Computed values

Compound, Space group, Theory, Remark, Highest Γ-point phonon frequency [cm-1]
KAcO₂, C2/c, r²SCAN, without LO-TO splitting, 459